Computed values

Within PBEsol, Si: silicon with 2 C added and 4 Si removed, in charge state −2, structure 5bc00c is found to have an energy difference ΔE with respect to the starting configuration of -0.65 eV.